| Formula | Space group | Method | Remark | Computed band gap [eV] |
|---|---|---|---|---|
| zirconium tin oxide (Zr3SnO8) | No. 47 | HSE06 | - | 4.1 |
| Na4YSb3Se8 | No. 166 | r²SCAN | - | 1.2 |
| strontium dysprosium gold selenide (SrDyAuSe3) | No. 62 | HSE06 | 4f levels left out | 2.0 |
| Al2Ge3O9 | No. 10 | HSE06 | - | 3.5 |